Mg2Pt9Bi (P4/mmm) was studied in r2SCAN, where its modulus of elasticity in shear equals 66.6 GPa, its elastic modulus (E) equals 180 GPa, its Poisson's ratio equals 0.35, its density equals 17.5 g/cm³, its bulk modulus B equals 199 GPa and its universal anisotropy index A^U equals 0.21.

Within r2SCAN, YCoIn5 (No. 123) is found to have a modulus of elasticity in shear of 40.4 GPa, an elastic modulus (E) of 103 GPa, a Poisson's ratio of 0.28, a density of 7.79 g/cm³, a bulk modulus B of 76.7 GPa and a universal anisotropy index A^U of 0.08.

Ta7Nb (No. 139) was studied in r2SCAN, where its modulus of elasticity in shear equals 63.0 GPa, its elastic modulus (E) equals 171 GPa, its Poisson's ratio equals 0.36, its density equals 15.6 g/cm³, its bulk modulus B equals 200 GPa and its universal anisotropy index A^U equals 0.05.

Within r2SCAN, Ti2W2Rh (No. 139) is found to have a modulus of elasticity in shear of 105 GPa, an elastic modulus (E) of 274 GPa, a Poisson's ratio of 0.30, a density of 12.2 g/cm³, a bulk modulus B of 226 GPa and a universal anisotropy index A^U of 0.05.